Calculated properties

Within SevenNet-l3i5 (machine-learned potential), ZrTaNb2N4 (P3m1) (remark: without LO-TO splitting) is found to have a highest zone-center phonon frequency of 718 cm-1.